A 2D form of trigonal HfSeTe (space group P3m1, #156) (1 ML) was studied in PBE+D3(BJ), where its cleavage energy E_cl equals 0.46 J/m². The (1 0 0) face of orthorhombic ZrNiSi2 (space group Pmn2_1, #31) (film 7.7 angstroms in thickness) was studied in MACE-MPA-0 (machine-learned potential), where its surface formation energy equals 1.57 J/m². Within r²SCAN, a neutral F interstitial in Sc4Y3N7 (space group C2/m) (42-atom cell) is found to have a largest host-atom relaxation distance of 0.341 Å. Within PBE, the (0001) face of trigonal NiSi2 (space group P-3m1, #164) (film 5.3 angstroms in thickness) is found to have a work function Φ of 5.23 eV. Measurements on NiSi2 (Fm-3m) find a work function of 5.03 eV. Within HSE06, a (100) film of Ga5As2Sb3 (about 8 Å thick ({110} on the underlying cubic axes), with P for the outermost As) is found to have a calculated E_g (direct) of 1.417 eV. trigonal Fe2PtNi9 (space group P-3m1, #164) was studied in PBE (remark: without LO-TO splitting), where its highest-frequency Γ mode without LO–TO splitting equals 279 cm⁻¹. The (1 0 0) face of orthorhombic HfTi3 (space group Imm2, #44) (film 9.0 angstroms in thickness) was studied in r²SCAN, where its calculated electronic band gap equals 0.00 eV. Within LDA, a 2D form of rhombohedral SnGe3I8 (space group R-3m, #166) (3L) is found to have a calculated E_g (direct) of 1.799 eV. Within LDA, the (1 0 0) face of monoclinic InGaAlN3 (space group P2_1, #4) (film 9.8 angstroms in thickness) is found to have an ionization energy of 5.68 eV. Within r²SCAN, the (1 0 0) face of tetragonal Pb3Sn2SeTe4 (space group I4mm, #107) (film 8.9 angstroms in thickness) (remark: doubtful: it includes the strain energy of another functional's geometry) is found to have a surface formation energy of 0.23 J/m². Within PBE+D3(BJ), a neutral Ga vacancy (next to 1 Ga and 3 Te) in trigonal Ga2TeSe (space group P-3m1, #164) (cell size N_atoms = 32) (remark: doubtful: the moment doesn't fit the electron count, so bands are partly filled on this k-mesh) is found to have a M_tot per cell of 0.556 μ_B and a maximum local spin moment of 0.087 μ_B. Within PBE, orthorhombic FeCoNi2B2 (space group Fmm2, #42) is found to have a volume per atom of 8.9 A^3/atom.